First-principles data

| Compound | Space group | Method | V/N [Å3/atom] |
|---|---|---|---|
| AlPdSn | F-43m, cubic | DFT (r2SCAN) | 19.5 |
| AuBaGe2Zn | I4mm, tetragonal | r²SCAN+SOC | 22.4 |
| CaClNSr | R3m, rhombohedral | DFT (PBEsol) | 20.4 |
| CoGaScZn | F-43m, cubic | vdW-DF3-opt1 | 14.1 |